Au₂CuSn₃ [C2/m]
functional: MACE-MPA-0 (machine-learned potential)
minimum optical phonon frequency ω_min at the Γ point (imaginary modes negative): 23.70 cm-1

ScAlN₂ [P4/mmm], +1.6% biaxial strain in the (110) plane, other dimensions held
functional: PBEsol
remark: doubtful
minimum optical phonon frequency ω_min at the Γ point (imaginary modes negative): 79.09 cm-1

MgZnSe2 [P-4m2], +1% biaxial strain in the (100) plane
functional: PET-MAD-S 1.6 (machine-learned potential)
minimum optical phonon frequency ω_min at the Γ point (imaginary modes negative): 79.42 cm-1

Ga₂B₂N₃As [Pmm2]
functional: PET-OMat-S (machine-learned potential)
minimum optical phonon frequency ω_min at the Γ point (imaginary modes negative): -63.69 cm-1

Cd₂SeTe [P3m1], +0.8% biaxial strain in the (0001) plane
functional: PBEsol
minimum optical phonon frequency ω_min at the Γ point (imaginary modes negative): 29.50 cm-1

GeSnSe₄, 2D sheet
functional: PBE+D3(BJ)
minimum optical phonon frequency ω_min at the Γ point (imaginary modes negative): 68.02 cm-1

AsNbO₄ [P-1]
functional: PBEsol
minimum optical phonon frequency ω_min at the Γ point (imaginary modes negative): 68.54 cm-1
ε∞ (isotropic average): 5.499
orientationally averaged refractive index in the long-wavelength limit: 2.345

B2AsSb [P-4m2], +2% biaxial strain in the (001) plane, other dimensions held
functional: LDA
minimum optical phonon frequency ω_min at the Γ point (imaginary modes negative): 155.7 cm-1

InMgBiH6 [P3m1]
functional: PBEsol
minimum optical phonon frequency ω_min at the Γ point (imaginary modes negative): 57.33 cm-1

CsSn₂AsBr₂ [P-6m2]
functional: PBE
minimum optical phonon frequency ω_min at the Γ point (imaginary modes negative): 33.91 cm-1

MgCdS₂ [R3m]
functional: RPBE
minimum optical phonon frequency ω_min at the Γ point (imaginary modes negative): 62.27 cm-1

In2AlAs3 [I-4m2]
functional: r²SCAN
minimum optical phonon frequency ω_min at the Γ point (imaginary modes negative): 55.14 cm-1

PbCd2SeTe2 [Cm]
functional: r²SCAN
minimum optical phonon frequency ω_min at the Γ point (imaginary modes negative): 12.71 cm-1

CaHfLi₂Sn₄ [P4/mmm]
functional: rev-vdW-DF2
minimum optical phonon frequency ω_min at the Γ point (imaginary modes negative): 49.84 cm-1

vanadium(IV) sulfide, 2D sheet
functional: PBE
minimum optical phonon frequency ω_min at the Γ point (imaginary modes negative): 221.8 cm-1

L10-ordered MnGa
functional: CHGNet 0.3.0 (machine-learned potential)
minimum optical phonon frequency ω_min at the Γ point (imaginary modes negative): 112.9 cm-1

Al₄SbPAs₂ [Pm], +1.5% uniaxial strain along [001]
functional: GFN1-xTB (tight binding)
minimum optical phonon frequency ω_min at the Γ point (imaginary modes negative): -32.65 cm-1

Cs₂CuInBr₆ [P4/mmm]
functional: SevenNet-l3i5 (machine-learned potential)
minimum optical phonon frequency ω_min at the Γ point (imaginary modes negative): -91.22 cm-1

BiSbSeTe₂ [R3m], +0.75% biaxial strain in the (0001) plane
functional: PBE+D3(BJ)
minimum optical phonon frequency ω_min at the Γ point (imaginary modes negative): 45.25 cm-1

W₂MoSi₆ [C222], +1% biaxial strain in the (001) plane
functional: PBE
minimum optical phonon frequency ω_min at the Γ point (imaginary modes negative): 149.8 cm-1

InGa3S4 [P3m1]
functional: PET-MAD-S 1.6+D3(BJ) (machine-learned potential)
minimum optical phonon frequency ω_min at the Γ point (imaginary modes negative): 15.78 cm-1

red copper oxide [Pn-3m]
functional: MACE-MPA-0 (machine-learned potential)
minimum optical phonon frequency ω_min at the Γ point (imaginary modes negative): 56.97 cm-1

HfTi₂NiSi₄ [Pm]
functional: PET-OMat-S (machine-learned potential)
minimum optical phonon frequency ω_min at the Γ point (imaginary modes negative): 92.54 cm-1

Ga₄PAs₂Sb [Cm]
functional: PET-MAD-S 1.6+D3(BJ) (machine-learned potential)
minimum optical phonon frequency ω_min at the Γ point (imaginary modes negative): 57.93 cm-1